Calculated properties

amorphous Si3N4 with 4.3×10¹⁴ cm⁻² NH2 and 4.3×10¹⁴ cm⁻² NH, Hf(NO3)4 adsorbed on a full inhibitor layer of acetylacetone (enol) (bound by Hacac + NH2* → C5H7O2* + NH3; 3.4 per nm²), less one molecule per cell,, 1.16 nm² surface unit cell / HSE06-D3(BJ)//r2SCAN+rVV10 (remark: not checked against measurements; one patch of a glass that a learned potential made; the slab has a lower form) / molecular adsorption energy (negative if bound) -1.45 eV
pristine W(110), SiH2I2 adsorbed on a full inhibitor layer of aniline (bound by aniline → C6H6N* + ½ H2; 2.0 per nm²), 1.48 nm² surface unit cell / optB88-vdW//r2SCAN+rVV10 (remark: not checked against measurements) / molecular adsorption energy (negative if bound) -2.83 eV
methylated amorphous SiO2 (a model of SiOCH), with 2.8 Si-CH3 and 1.4 OH per nm², bis(ethylcyclopentadienyl)ruthenium adsorbed on a full inhibitor layer of (diethylamino)trimethylsilane (bound by SiMe3(NEt2) + H* → SiC3H9* + C4H11N; 0.7 per nm²), 1.45 nm² cell / r2SCAN+rVV10 (remark: not checked against measurements; one patch of a glass that a learned potential made; the slab may have a lower form) / molecular adsorption energy (negative if bound) -0.76 eV
pristine Ru(0001), (cyclopentadienyl)tris(dimethylamido)hafnium adsorbed on a full inhibitor layer of HCOOH (bound by HCOOH → CHO2* + ½ H2; 7.6 per nm²), 1.57 nm² surface unit cell / optB88-vdW//r2SCAN+rVV10 (remark: not checked against measurements) / molecular adsorption energy (negative if bound) -1.22 eV